Calculated properties

## C8H10Br2 (C2/c)
r²SCAN+rVV10 results
electron mass (at 6° from a): 1.5 m_e
electron mass (at 6° from the normal to the ab plane): 2.4 m_e
electron mass (along b): 5.2 m_e

## triclinic PtGe3P2 (P1, triclinic)
DFT-r2SCAN results
electron mass (at 11° from [1−1−1]): 0.12 m_e
electron mass (at 12° from [1−11]): 0.24 m_e
electron mass (at 12° from [110]): 1.3 m_e

## triclinic C7H24NNaO5S2 (P-1, triclinic)
r²SCAN+rVV10 results
electron mass (at 2° from [110]): 0.91 m_e
electron mass (at 17° from [1−10]): 3.2 m_e

## triclinic Ag3AsF12 (P-1, triclinic)
DFT-r2SCAN results
electron mass (along c): 0.24 m_e
electron mass (at 8° from the normal to the ac plane): 6.4 m_e
electron mass (at 9° from a): 19 m_e